(OH + H)/Si$_{0.5}$Ge$_{0.5}$(100) (one Si–OH and one Ge–H per dimer, alternate sides of the row), etch step (*GeH)(*Si)2Si(OH) + H2O(g) + H2O(g) → (*GeH)(*Si)Si(OH)2 + *SiH + H2O(g) (H2O breaking the Si-Si back bond, with a second H2O as the proton's relay), at the Si that starts bonded to O at 1.66, Si at 2.35, Si at 2.36 and Ge at 2.47 Å, whose 2.36 Å bond breaks, 1.22 nm² cell by r2SCAN+rVV10 (remark: its k-points omit Γ, so the gap may be too wide; one random arrangement of the alloy) → position of the slab's lowest empty electronic level after the step and loss of any gaseous product (vacuum level set to zero) -3.09 eV
(100) silicon with a 2×1 dimer reconstruction and every dimer atom singly H-terminated, etch step (*Si)2(*SiH)Si• + NF3(g) → (*Si)2(*SiH)SiF + NF2(g) (the dangling bond taking F from NF3), 1.18 nm² cell by r2SCAN+rVV10 (remark: its k-points omit Γ, so the gap may be too wide) → position of the slab's lowest empty electronic level after the step and loss of any gaseous product (vacuum level set to zero) -3.78 eV
Ge(111) with a single hydrogen atom chemisorbed on each first-layer germanium atom, etch step (*Ge)SiH3 + H2O(g) → *GeH + SiH3(OH)(g) (H2O breaking the last Si-Ge back bond), 1.25 nm² cell by r2SCAN+rVV10 (remark: its k-points omit Γ, so the gap may be too wide) → position of the slab's lowest empty electronic level after the step and loss of any gaseous product (vacuum level set to zero) -3.20 eV
α-cristobalite SiO$_{2}$(101) with a single-silanol density of 4.9 nm⁻², reaction O-H* + SiHMe3 → O-SiMe3* + H2 (first ligand exchange), 1.63 nm² cell by HSE06-D3(BJ)//r2SCAN+rVV10 → position of the reacted slab's lowest empty electronic state relative to E$_{vac}$ after release of any product gas -1.19 eV